Calculated properties

At the ωB97M-V//ωB97X-D3(BJ) level, gaseous Te(iPr)⁺ (triplet, cation of: isopropyltellurium) (remark: the singlet is spin-contaminated, so the true gap is probably about twice this) shows an electronic energy of the singlet relative to the triplet of 0.32 eV.
At the DFT (r2SCAN) level, an In atom (neighbours O at 2.06, 2.07, 2.12, 2.14 and 2.34 Å; nearest metal Ga at 3.19 Å; 2.56 Å from the defect) at interstitial H (charge +1; as a hydroxyl; nearest metals Ga at 2.4 Å, In at 2.6 Å, In at 2.6 Å, In at 2.9 Å and In at 3.2 Å) in In-Ga-O in the amorphous phase (In:Ga at. ratio 1:1) (remark: not checked against measurements; a learned potential made the glass; without the cell's charged background, about 0.2 eV higher per unit of positive charge; with the core hole its sign may differ) shows an initial-state In 1s binding-energy shift (relative to its element's mean in the defect-free film) of 0.76 eV and an initial-state In 1s binding-energy shift (relative to the same atom without the defect) of 0.54 eV.